At the HSE06 ΔSCF on r²SCAN geometries level, an O atom (of a hydroxyl; neighbours In at 2.09 Å (which has 5 O), In at 2.19 Å (6 O); H at 0.985 Å; 0.98 Å from the defect) at interstitial H (charge +1; as a hydroxyl; nearest metals In at 2.5 Å, In at 2.7 Å, In at 2.7 Å, In at 2.9 Å and Ga at 2.9 Å) in amorphous 3:2:1 indium-gallium-zinc oxide (remark: a learned potential made the glass; without the cell's charged background, about 0.2 eV higher per unit of positive charge) shows a core-level O 1s binding-energy shift (relative to its element's mean in the defect-free film) of 1.28 eV. According to scalar-relativistic CCSD(T), an isolated pair of neutral Li and S atoms (lowest electronic state found, relative to the separate atoms) (remark: not checked against measurements) has an interaction energy (0.05 Å apart) of 9863.1 eV, an interaction energy (0.07 Å apart) of 6308.0 eV, an interaction energy (0.1 Å apart) of 3763.8 eV, an interaction energy (0.125 Å apart) of 2651.0 eV, an interaction energy (0.15 Å apart) of 1961.8 eV and an interaction energy (0.25 Å apart) of 806.2 eV. According to r²SCAN+rVV10 with HSE06 band edges, the C(i) defect in α-germanium selenide (remark: a lower state may be missing; not converged with the cell's size; a charge may not be stable) has a transition level above valence band (+1/0) of 0.37 eV, a transition level below conduction band (+1/0) of 0.99 eV, a transition level above valence band (0/-1) of 0.47 eV and a transition level below conduction band (0/-1) of 0.89 eV. At the rev-vdW-DF2 level, SiF2I2 on the Si-terminated (110) surface of Mo3Si (remark: some starts fell apart, so it may be short-lived) shows a shortest bond from adsorbate Si to surface Si of 2.39 Å, a shortest bond from adsorbate I to surface Mo of 2.89 Å, a F-Si bond length within the adsorbate of 1.61 Å and a Si-I bond length within the adsorbate of 2.77 Å. At the r²SCAN-D4//ωB97X-D3(BJ) level, the gas-phase dissociative ionization e⁻ + InMe2(CH2SiMe3) → InMe(CH2SiMe3) + CH3⁺ + 2 e⁻ (remark: not checked against measurements) shows a thermochemical threshold energy at 0 K of 12.56 eV. According to RPBE, cubic calcium fluoride in Fm-3m (cubic fluorite, shear plane (001), shear direction [110], all other σ_ij = 0) (remark: not checked against measurements; in r2SCAN an instability sets in before the peak) has an engineering shear strain at the peak stress of 19.6 %. According to r2SCAN meta-GGA, an extra Ga atom in porous organosilicate glass (SiCOH) with two methyl groups to three Si (charge +2, mean over cells' lowest sites) (remark: this method missed its lab check; the glass is a bond-switching model) has a distance from Ga to its nearest atom of 1.99 Å. According to r2SCAN meta-GGA, orthorhombic nickel monosilicide in Pnma (MnP-type, b < a < c, uniaxial tension along [100], all other stress components relaxed) (remark: past the peak, where the crystal may have given way) has a transverse strain (perpendicular to the load and to [010], at 4.4% tensile strain) of 1.2 %. At the harmonic transition-state theory on RPBE//rev-vdW-DF2 level, the reaction Ti(N(CH3)2)2* → Ti(N(CH3)2)* + N(CH3)2* on Al-terminated Al3Ti(110) (remark: the program warned about an electronic state) shows a log10 of the backward rate constant in s⁻¹ (300 °C, per site at unit coverages) of 9.0. At the r2SCAN meta-GGA level, one Ba atom dissolved in the fluorosilicate dielectric (SiOF) with 7% F (energetically preferred site of each cell, arithmetic mean over cells) (remark: not checked against measurements; the glass is a bond-switching model) shows a transition level above valence band (+2/0) of 4.21 eV. According to HSE06 (partly with r²SCAN force constants) + T-matrix and Boltzmann transport, In on C's site in 4H-SiC in P63mc (4H polytype, hexagonal (h) C site, charge -1, no free-carrier scattering, 1e20 defects/cm³) (remark: the same calculation in r2SCAN missed its lab check on dopants that give free carriers; the defect's scattering is probably a little low; from a small supercell, whose images affect the defect strongly) has a mean phonon-defect scattering rate from the force-constant change alone (2 THz) of 0.24 ns⁻¹, a mean phonon-defect scattering rate from the force-constant change alone (3 THz) of 1.3 ns⁻¹, a mean phonon-defect scattering rate from the force-constant change alone (4 THz) of 4.6 ns⁻¹, a mean phonon-defect scattering rate from the force-constant change alone (6 THz) of 59 ns⁻¹, a mean phonon-defect scattering rate from the force-constant change alone (8 THz) of 200 ns⁻¹ and a mean phonon-defect scattering rate from the force-constant change alone (12 THz) of 130 ns⁻¹. According to TASK, N-for-O substitution near the interface of a-SiO2 capping a-InGaZnO4 (model 2) (6.4 Å into the a-InGaZnO4 from interface 1) (remark: one site in one model; a metastable level in HSE06; the glass itself may hold the carrier; the same calculation in HSE06 missed its lab check) has a transition level above valence band of amorphous InGaZnO4 (0/-1) of 0.40 eV. At the HSE06-D3(BJ)//r²SCAN+rVV10 level, the reaction O-H* + Ru(EtCp)2 → O-Ru(EtCp)* + EtCpH (Ru(EtCp)2 = bis(ethylcyclopentadienyl)ruthenium) at a full inhibitor layer of acetic acid (bound by AcOH + OH* → C2H3O2* + H2O; 3.4 per nm²), less one molecule per cell, on amorphous WO3 with an OH density of 4.1 nm⁻², as a model of native W oxide (1.46 nm² supercell) (remark: not checked against measurements; one patch of a glass that a learned potential made; the separated products may be too high) shows a reaction energy (from the separated reactants to the separated products) of 1.30 eV. According to r²SCAN+rVV10, tetragonal (P42/nmc) ZrO2 with Y on 6.25% of the cation sites and compensating vacancies on 1.56% of the O sites (clamped to the polar phase's (001) plane at -1% biaxial strain, in its own lowest orientation, one quasi-random Zr30Y2O63 cell) (remark: this method missed its lab check) has a mean static permittivity (at fixed strain) of 39.1, a static permittivity normal to the film (at fixed strain, with its fourfold axis in the film's plane) of 50.4, a lowest principal static permittivity (at fixed strain) of 20.3, a middle principal static permittivity (at fixed strain) of 44.9 and a highest principal static permittivity (at fixed strain) of 52.0. According to r2SCAN meta-GGA, an O atom (bonded to 4 In; 3.34 Å from the defect) at an O vacancy (charge +2; the missing O was bonded to 2 In and 1 Ga; nearest metals In at 2.5 Å, In at 2.6 Å, Ga at 2.9 Å, Ga at 3.1 Å and In at 3.5 Å) in amorphous In-Ga mixed oxide with a molar In-to-Ga ratio of 3:1 (remark: such values missed their lab check; a learned potential made the glass) has a quadrupole coupling C_Q of ¹⁷O of -2.02 MHz and a field-gradient asymmetry η of 0.28. According to LAK on r²SCAN geometries, an In atom (neighbours O at 2.08, 2.18, 2.23, 2.28 and 2.33 Å; nearest metal Zn at 3.03 Å; 2.13 Å from the defect) with the most spin in its sphere at an O vacancy (charge +1; the missing O was bonded to 2 In and 2 Zn; nearest metals Zn at 1.9 Å, In at 2.1 Å, In at 2.4 Å, Ga at 3.0 Å and Zn at 3.4 Å) in InGaZnO4 in the amorphous state (remark: a learned potential made the glass; it may ionize in a larger cell; this form is never the stable one in HSE06) has a net s spin on the atom (in its PAW sphere) of 0.063 electrons, a net p spin on the atom (in its PAW sphere) of 0.060 electrons and a net d spin on the atom (in its PAW sphere) of 0.010 electrons. According to r2SCAN meta-GGA, molybdenum substituting for silicon at the (211) twin boundary in C11b MoSi2 (substituting on the most compressed Si site, one antisite atom per 0.85 nm²) (remark: not checked against measurements) has a segregation energy from a substitutional site in bulk MoSi2 (negative if bound) of -1.82 eV. At the rev-vdW-DF2//r²SCAN+rVV10 level, the reaction F(g) → F(surface) on diamond(100) slab with F surface coverage of 4.0 atoms per square nanometre, built from the bare (2×1) surface with symmetric dimers (1.01 nm² surface cell) (remark: r2SCAN+rVV10 missed its lab check on metals; r2SCAN+rVV10's magnetism here may be an artefact) shows a mean reaction energy (from zero up to this coverage) of -4.95 eV. According to r2SCAN meta-GGA, an O atom (bonded to 2 In and 2 Zn at 1.96 to 2.18 Å) in amorphous In-Zn mixed oxide with a molar In-to-Zn ratio of 1:5 (sample 1, generated by quenching, no defect introduced) (remark: such values missed their lab check; a learned potential made the glass) has a quadrupole coupling C_Q of ¹⁷O of 1.62 MHz and a field-gradient asymmetry η of 0.87. According to ωB97X-D3(BJ), gaseous AsFCl⁻ (singlet, anion of: chlorofluoroarsenic) has a Hirshfeld charge on the As atom of -0.33 e, a Hirshfeld charge on the F atom of -0.31 e and a Hirshfeld charge on the Cl atom of -0.36 e. At the r²SCAN-D4//ωB97X-D3(BJ) level, the gas-phase dissociative electron attachment e⁻ + PH2(OtBu) → PH2 + OtBu⁻ (remark: not checked against measurements) shows a thermochemical threshold energy at 0 K of 1.35 eV. At the r²SCAN-D4//ωB97X-D3(BJ) level, the gas-phase ion-pair formation e⁻ + ZnMeF → ZnF⁻ + CH3⁺ + e⁻ (remark: not checked against measurements) shows a thermochemical threshold energy at 0 K of 11.35 eV. At the DFT (PBEsol) level, F-decorated Σ7 (21-30)[0001] STGB of HCP Ru (1.64 solute atoms/nm²) (remark: the same calculation in r2SCAN missed its lab check) shows a segregation energy from its most stable site in bulk Ru (negative if bound) (most stable site) of -2.23 eV. According to RPBE//rev-vdW-DF2, the reaction CH2CH* → CH2C* + H* on Mo/N-terminated β-Mo2N(001) (remark: not checked against measurements) has a reaction energy (each species adsorbed separately) of -0.62 eV. According to B3LYP-D4/C-PCM, the first intermediate species in the splitting of the Si–N linkage of Si(NH2)3–N(CH3)SiH3 (a molecular cluster model of SiCN) by HF attack in water (3 further explicit waters, etchant at 1 mol/L, associative path; at this point: adduct) has a Si-N distance (bond to the leaving group) of 1.745 Å, a Si-F distance (new bond) of 1.744 Å and an angle between the new bond and the bond to the leaving group of 93 degrees. According to scalar-relativistic LDA, an isolated pair of neutral B and Pd atoms (lowest electronic state found, relative to the separate atoms) (remark: not checked against measurements) has an interaction energy (0.9 Å apart) of 49.52 eV, an interaction energy (1 Å apart) of 26.40 eV, an interaction energy (1.1 Å apart) of 13.02 eV, an interaction energy (1.2 Å apart) of 5.120 eV, an interaction energy (1.3 Å apart) of 0.392 eV and an interaction energy (1.4 Å apart) of -2.413 eV. At the PBEsol on r²SCAN+rVV10 geometries level, a free-standing (100) slab of monoclinic (P21/c) Hf0.5Zr0.5O2 with 6 cation layers (1×2 slab model, Hf and Zr on alternating atomic planes, nothing adsorbed) (remark: not checked against measurements) shows a surface energy (mean of both faces) of 1.70 J/m2, an energy relative to the bulk monoclinic (P21/c) phase of 484.3 meV per cation and a magnitude of the difference between its faces' vacuum levels of 0.00 eV. At the transition-state theory on HSE06-D3(BJ)//r²SCAN+rVV10 level, the reaction O-H* + HfCl4 → O-HfCl3* + HCl at a full inhibitor layer of trimethoxy(phenyl)silane (bound by SiPh(OMe)3 + H* → SiC8H11O2* + CH4O; 2.1 per nm²), less one molecule per cell, on a-SiO2 (4.1 OH/nm²) (supercell area 1.45 nm², p_gas = 10 Pa) (remark: not checked against measurements; one patch of a glass that a learned potential made; the reference layer relaxed to a lower form; the slab has a lower form; with estimated vibrations) shows a log10 of the net rate per site in s⁻¹, ignoring competing reactions (150 °C) of 3.5, a log10 of the net rate per site in s⁻¹, ignoring competing reactions (250 °C) of 4.1 and a log10 of the net rate per site in s⁻¹, ignoring competing reactions (350 °C) of 4.0. At the r2SCAN meta-GGA level, Pb on Hf's site in monoclinic HfO2 in P21/c (net spin 1 μB at charge -1 and 0 μB at charge -2) (remark: one charge is never the lowest (negative U); such energies were too low in their lab check) shows a vertical emission energy if radiative (electron capture at charge -1) of 1.26 eV and a vertical photoionization energy (electron release from charge -2) of 3.13 eV. At the r2SCAN meta-GGA level, the (H(i) + F(O)) complex in α-alumina (charge 0, C1 symmetry, local vibrational mode: the 3rd highest of 3) shows a harmonic wavenumber of 1037 cm-1, a harmonic wavenumber (80-site cell, one k-point) of 1040 cm-1 and a harmonic wavenumber (¹⁸O in place of ¹⁶O at a nearby O) of 1033 cm-1. At the HSE06 + Boltzmann transport with a constant mean free path level, tetragonal molybdenum monoboride (r²SCAN geometry) (remark: the same calculation in r2SCAN missed its lab check) shows an ordinary weak-field Hall coefficient at 295 K (negative if electron-like) (field along a) of -1.11 ×10⁻¹⁰ m³/C, an ordinary weak-field Hall coefficient at 295 K (negative if electron-like) (field along c) of -0.596 ×10⁻¹⁰ m³/C and an ordinary weak-field Hall coefficient at 295 K (negative if electron-like) (averaged over directions) of -0.938 ×10⁻¹⁰ m³/C. According to harmonic transition-state theory on optB88-vdW//rev-vdW-DF2, the reaction Al(N(CH3)2)3* + Co(tmeda)Cl2* → Al(N(CH3)2)3Cl* + Co(tmeda)Cl* on Al/Co-terminated CoAl(110) (tmeda: tetramethylethylenediamine) (remark: the same calculation in rev-vdW-DF2 missed its lab check on barriers; close to its periodic image, so may depend on the cell's size; the barrier may be far too high, as the path may not begin at the reactant's lowest pose; no saddle, as the path falls straight to the products) has a log10 of the forward rate constant in s⁻¹ (200 °C, per site at unit coverages) of 1.0, a log10 of the forward rate constant in s⁻¹ (300 °C, per site at unit coverages) of 2.7, a log10 of the forward rate constant in s⁻¹ (400 °C, per site at unit coverages) of 3.9 and a log10 of the backward rate constant in s⁻¹ (300 °C, per site at unit coverages) of 2.1.